First-principles data

- Rh [Fm-3m, no. 225], sheared along [11-2] on (111) with all other stress components relaxed to a constant 2 GPa hydrostatic tension, stress and strain in excess of their hydrostatic values: DFT-r2SCAN distance between the Rh-Rh neighbours that the load stretches most (at 14% shear strain) 2.897 Å, distance between the Rh-Rh neighbours that the load stretches most (at 17.5% shear strain) 2.959 Å